Simulation summary

According to PBEsol, MgCoZn12(110) in C2/m (film 11.7 angstroms in thickness) has a near-Fermi-level density of states (DOS, window half-width ≈ 0.2 eV) of 0.319 states/eV per atom. At the HSE06 level, K3Sb2 in C2/c shows a near-Fermi-level density of states (DOS, window half-width ≈ 0.2 eV) of 0.657 states/eV per atom. At the PBEsol level, HfAg(001) in P4/nmm (film 19.6 angstroms in thickness) shows a near-Fermi-level density of states (DOS, window half-width ≈ 0.2 eV) of 0.794 states/eV per atom. According to vdW-DF3-opt2, ruthenium monoboride(010) in Immm (film 9.8 angstroms in thickness) has a near-Fermi-level density of states (DOS, window half-width ≈ 0.2 eV) of 0.528 states/eV per atom. According to HSE06, Ba8ZnGa2(110) in C2/m (film 16.4 angstroms in thickness) has a near-Fermi-level density of states (DOS, window half-width ≈ 0.2 eV) of 0.764 states/eV per atom. According to HISS, La3AuAl3Si2(10-10) in P-62m (film 12.5 angstroms in thickness) has a near-Fermi-level density of states (DOS, window half-width ≈ 0.2 eV) of 0.304 states/eV per atom. At the PBEsol level, LaNiSiN(100) in P4/nmm (film 3.8 angstroms in thickness) shows a near-Fermi-level density of states (DOS, window half-width ≈ 0.2 eV) of 0.338 states/eV per atom. According to PBEsol, Nb4W2Mo3(11-20) in P-3m1 (film 9.0 angstroms in thickness) has a near-Fermi-level density of states (DOS, window half-width ≈ 0.2 eV) of 0.833 states/eV per atom. According to HSE06, Nb3Au(110) in P4/mmm (film 7.1 angstroms in thickness) has a near-Fermi-level density of states (DOS, window half-width ≈ 0.2 eV) of 0.652 states/eV per atom. According to r²SCAN, Ta2Mo3 in P4/mmm has a near-Fermi-level density of states (DOS, window half-width ≈ 0.2 eV) of 0.531 states/eV per atom. At the r²SCAN level, Rh2Al3(0001) in P-3m1 (film 10.2 angstroms in thickness) shows a near-Fermi-level density of states (DOS, window half-width ≈ 0.2 eV) of 0.502 states/eV per atom. According to optB86b-vdW, BaMg2AgZn(100) in I4mm (film 9.1 angstroms in thickness) has a near-Fermi-level density of states (DOS, window half-width ≈ 0.2 eV) of 0.616 states/eV per atom.